Simulation summary

tetragonal molybdenum(IV) oxide ((110)-plane biaxial strain: +1.5%) was studied in DFT (r2SCAN), where its calculated band gap Eg equals 0.00 eV.
AgEu (No. 62) was studied in PET-OMat-S (machine-learned potential), where its bulk modulus equals 35 GPa.